DFT results

Formula & Symmetry & System & Theory & Remark & Result \\
\hline
low quartz (silica) & - & H$_{\mathrm{i}}$–P$_{\mathrm{Si}}$ pair, charge -1, spin 1/2, about C1 symmetry, nucleus: P with 1 H at 1.44 Å and 4 O at 1.67 to 1.77 Å, part of the defect and with the most spin & HSE06 & this charge is never the stable one & site spin magnetisation (Voronoi-cell integration) 0.511 electrons; s-orbital spin population in the atom's PAW sphere 0.115 electrons; atomic p spin population ρ$_p$ (PAW sphere) 0.183 electrons; d-orbital spin population in the atom's PAW sphere 0.052 electrons \\
diamond cubic silicon & - & F$_{\mathrm{i}}$–Zn$_{\mathrm{Si}}$ pair, charge 0, spin 1/2, about Cs symmetry, nucleus: Si with 4 Si at 2.35 to 2.36 Å, 5.77 Å from the atom with the most spin & r²SCAN on HSE06 geometries & - & site spin magnetisation (Voronoi-cell integration) 0.015 electrons \\
zinc-blende Si$_{0.5}$Ge$_{0.5}$ & - & V$_{\mathrm{Si}}$–B$_{\mathrm{Si}}$ pair, an ordered alloy, charge 0, spin 1/2, about Cs symmetry, nucleus: Si with 4 Ge at 2.40 to 2.41 Å, 2.41 Å from the atom with the most spin, mean of 2 alike & PBEsol on HSE06 geometries & - & site spin magnetisation (Voronoi-cell integration) 0.042 electrons \\
sinoite (disilicon dinitride oxide) & - & H$_{\mathrm{i}}$–P$_{\mathrm{Si}}$ pair, charge +1, spin 1/2, about C1 symmetry, nucleus: Si with 1 O at 1.61 Å and 3 N at 1.71 to 1.78 Å, 2.88 Å from the atom with the most spin & DD-PBE0 on HSE06 geometries & this charge is never the stable one & site spin magnetisation (Voronoi-cell integration) -0.001 electrons \\
2H-aluminum nitride & - & H$_{\mathrm{i}}$–V$_{\mathrm{N}}$ pair, charge +1, spin 1/2, about C1 symmetry, nucleus: N with 4 Al at 1.86 to 1.89 Å, 1.86 Å from the atom with the most spin, mean of 2 alike & r²SCAN on HSE06 geometries & this charge is never the stable one & site spin magnetisation (Voronoi-cell integration) 0.051 electrons \\
β-gallium oxide & C2/m, monoclinic & Zn$_{\mathrm{Ga}}$ defect, charge 0, spin 1/2, on the Ga site with 4 O at a mean 1.84 Å, about Cs symmetry, nucleus: Ga with 6 O at 1.88 to 2.10 Å, 4.35 Å from the atom with the most spin, mean of 2 alike & r²SCAN on HSE06 geometries & - & site spin magnetisation (Voronoi-cell integration) 0.000 electrons \\
monoclinic hafnium oxide & - & V$_{\mathrm{O}}$–V$_{\mathrm{Hf}}$ pair, charge -1, spin 1/2, on the O site with 3 Hf at a mean 2.08 Å, about C1 symmetry, nucleus: Hf with 7 O at 2.05 to 2.23 Å, 2.19 Å from the atom with the most spin & DD-PBE0 on HSE06 geometries & this charge is never the stable one & site spin magnetisation (Voronoi-cell integration) -0.011 electrons \\
3C-SiC & F-43m & interstitial C, 3C polytype, charge +1, spin 1/2, about D2 symmetry, nucleus: Si with 4 C at 1.86 to 1.89 Å, 4.4 Å from the atom with the most spin, mean of 4 alike & DD-PBE0 on HSE06 geometries & - & site spin magnetisation (Voronoi-cell integration) 0.010 electrons \\
beta-silicon nitride & - & V$_{\mathrm{N}}$–C$_{\mathrm{Si}}$ pair, charge 0, spin 1/2, on the N site with 3 Si at a mean 1.73 Å, about Cs symmetry, nucleus: C with 3 N at 1.45 to 1.46 Å, part of the defect and with the most spin & r²SCAN on HSE06 geometries & - & site spin magnetisation (Voronoi-cell integration) 0.630 electrons \\
zircon-type hafnium silicate & - & V$_{\mathrm{O}}$–N$_{\mathrm{O}}$ pair, charge +2, spin 1/2, about Cs symmetry, nucleus: Si with 3 O at 1.63 Å and 1 N at 1.77 Å, 1.77 Å from the atom with the most spin & PBEsol on HSE06 geometries & - & site spin magnetisation (Voronoi-cell integration) 0.013 electrons \\
cubic Y2O3 & Ia-3 & vacancy of Y, charge +1, spin 1, on the Y site with 6 O at a mean 2.28 Å, about C1 symmetry, nucleus: Y with 6 O at 2.17 to 2.40 Å, 2.4 Å from the atom with the most spin & DD-PBE0 on HSE06 geometries & the state is in doubt & site spin magnetisation (Voronoi-cell integration) -0.004 electrons \\
monoclinic ordered Hf$_{0.5}$Zr$_{0.5}$O$_2$ & Pc, monoclinic & H$_{\mathrm{i}}$–F$_{\mathrm{O}}$ pair, polar orthorhombic phase, Hf and Zr in alternate (001) planes, charge +1, spin 1/2, on the O site with 1 Hf and 2 Zr at a mean 2.11 Å, about C1 symmetry, nucleus: Hf with 7 O at 2.05 to 2.24 Å, 3.4 Å from the atom with the most spin & HSE06 & this charge is never the stable one & site spin magnetisation (Voronoi-cell integration) 0.017 electrons; s-orbital spin population in the atom's PAW sphere 0.001 electrons; d-orbital spin population in the atom's PAW sphere 0.016 electrons \\